Computed values

r²SCAN+rVV10 gives TaV₄Ru₃ in Im-3m, #229 a calculated E_gap of 0.00 eV.